DFT results

r2SCAN+rVV10 gives LaCa₃Sb₃ in R3c, #161 a density ρ of 4.78 g/cm³, a formation energy ΔE_cp relative to the most competing phases of -17 meV/atom and a cohesive energy of 4.07 eV/atom.
r2SCAN predicts that Gd₂CeAs₃ in P3̄m1, #164 (remark: the magnetic order is undecided) has a magnetic moment of 0.00 μ_B/atom.
r2SCAN+rVV10 gives Cs3NaPb8O18 in R-3m a density ρ of 6.35 g/cm³ and a cohesive energy of 3.83 eV/atom.
r2SCAN predicts that Re₃Ta in Pm3̄m, #221 (spin polarization neglected) has a shear modulus of elasticity of 66 GPa and a Young's modulus of elasticity of 185 GPa.
HSE06 gives Bi₂Au₃Rb₃ in R3̄m, #166 a computed E_g (direct) of 1.64 eV.
r2SCAN predicts that AgFe2O4 in P2/m has a maximum magnetic moment on an individual atom of 3.90 Bohr magnetons and a μ_0M_s of 0.91 T.
r2SCAN+rVV10 gives CdCl2-type CoCl₂ a magnetic moment of 0.00 μ_B/atom.
r2SCAN gives Fe₄BaCsAs₄ in Cmmm, #65 a magnetic moment of 0.00 μ_B/atom.